Within r2SCAN meta-GGA, a Mg<sub>2</sub>IrSi<sub>2</sub>(1 0 0) slab (P4/mbm, No. 127) (12.4 Å slab) is found to have a mean nearest-neighbor separation of 2.483 Å, an extent of the slab's atomic coordinates along the surface normal of 11.25 Å and a shortest nearest-neighbor distance of 2.307 Å.

Within HSE03, a sheet of VSn<sub>3</sub>SSe<sub>7</sub> (Cm, No. 8) (1L) is found to have a largest single-site spin moment (m<sub>max</sub>) of 1.408 Bohr magnetons.

SrPF (Cmcm) was studied in DFT (PBEsol) (remark: doubtful: it relaxed to a cell whose proportions differ from the given one's by over 8%), where its calculated band-gap energy equals 0.00 eV.

FePt<sub>6</sub>Cu (Fm-3m, No. 225) was studied in r²SCAN+rVV10 (remark: not the ground state), where its density of states within about 0.4 eV of the Fermi energy equals 0.781 states/eV per atom, its spin polarization ratio near the Fermi energy equals -7.76 % and its largest single-site spin moment (m<sub>max</sub>) equals 3.530 Bohr magnetons.

Within DFT (PBEsol), a η-AuSn<sub>4</sub>(0 0 1) slab (Ccce, No. 68) (9.8 Å slab) (remark: doubtful) is found to have a density of states within about 0.2 eV of the Fermi energy of 0.451 states/eV per atom.

a V<sub>8</sub>Ir(1 1 0) slab (I4/mmm, No. 139) (12.6 Å slab) was studied in DFT (PBEsol), where its density of states within about 0.2 eV of the Fermi energy equals 1.100 states/eV per atom.

Within Stillinger-Weber (force field), CdHg2Zn2Te5 (I-4m2) is found to have an average volume per atom of 31.5 Å³ per atom.

a CaZnOS(11-20) slab (P6<sub>3</sub>mc, No. 186) (3.7 Å slab) was studied in r²SCAN+D3(BJ)-ATM, where its valence band maximum below the vacuum level equals 5.72 eV.

Within BLYP, a Tl<sub>2</sub>HfSe<sub>3</sub>(0 1 0) slab (P2<sub>1</sub>/m, No. 11) (4.0 Å slab) is found to have a valence band maximum below the vacuum level of 5.25 eV.

Ag8Cu (P-1) was studied in EAM (force field), where its average volume per atom equals 16.6 Å³ per atom.

Within r2SCAN meta-GGA, BaSrAu<sub>4</sub> (Immm, No. 71) is found to have a unit-cell parameter a of 4.759 Å, a cell parameter along the b axis of 8.133 Å, a cell parameter along the c axis of 8.354 Å, a volumetric mass density of 10.40 g/cm^3, a mean nearest-neighbor separation of 2.974 Å and a shortest nearest-neighbor distance of 2.765 Å.

Within r2SCAN meta-GGA, Pb substituting for Al in L12 TiAl3 (Pm-3m) (1 in 24) is found to have a density of states within about 0.4 eV of the Fermi energy of 0.542 states/eV per atom.

Co4AsSb3 (Pmm2) was studied in r²SCAN+rVV10, where its density of states within about 0.4 eV of the Fermi energy equals 0.644 states/eV per atom.

ZrPtSe<sub>2</sub>Te<sub>2</sub> (Cm, No. 8) was studied in DFT-LDA, where its density of states within about 0.2 eV of the Fermi energy equals 0.247 states/eV per atom.

Hf6ZrNbN8 (P3m1) was studied in DFT (PBEsol), where its ΔH<sub>f</sub> equals -1.86 eV per atom.

Within HSE06 hybrid DFT, a Cs<sub>2</sub>NaScH<sub>6</sub>(1 1 0) slab (Fm-3m, No. 225) (9.4 Å slab) is found to have an extent of the slab's atomic coordinates along the surface normal of 8.847 Å and a shortest nearest-neighbor distance of 1.922 Å.